Computed values

La3YO6 (space group R-3)
functional: SCAN
total magnetic moment per atom: 0.00 μB/atom

Co2Al (space group #123)
functional: DFT-r2SCAN
maximum magnetic moment on an individual atom: 2.17 μ_B
magnetisation μ0M: 0.85 T
spin polarization ratio at the Fermi energy (absolute value): 40 %
energy of the lowest non-ferromagnetic order relative to the ferromagnetic state: 23 meV per magnetic atom

GaZrN2 (space group #123)
functional: DFT-r2SCAN
K0: 214 GPa

β-digallium triselenide
functional: r2SCAN+rVV10
D_calc: 5.08 g/cm^3
energy above the convex hull of competing phases: -24 meV atom⁻¹
cohesive energy (E_coh): 3.53 eV/atom
expt.: Ga2Se3 (phase not stated): cohesive energy = 3.37 eV per atom (heats of formation)

Ti2PdC (space group #194)
functional: DFT-r2SCAN
D_calc: 6.80 g/cm^3
energy above the convex hull of competing phases: 46 meV atom⁻¹
cohesive energy (E_coh): 6.03 eV/atom
electronic density of states at the Fermi level N(EF): 0.84 per eV per atom

Mn2FeAl3(001) (space group #123)
functional: DFT-r2SCAN
E_surf: 2.25 J/m²

chalcopyrite cadmium silicon diarsenide(102)
functional: DFT-r2SCAN
E_surf: 0.65 J/m²

SiNCl (space group #29)
functional: DFT-HSE06
computed band gap Eg: 7.00 eV

LiVF3 (space group #161)
functional: r2SCAN+U
atomic volume: 10.9 Å^3/atom

DyUN2 (space group #166)
functional: DFT-r2SCAN
heat of formation: -1.76 eV/atom

half-Heusler zirconium nickel stannide
functional: the RPA on a second structure type (on r2SCAN's orbitals)
ΔE_RPA (PbFCl-type phase − this phase): 211 meV atom⁻¹
absolute RPA energy difference relative to the PbFCl-type structure: 211 meV atom⁻¹

Ba3Ir4Ga4 (space group #217)
functional: DFT-r2SCAN
K0: 96 GPa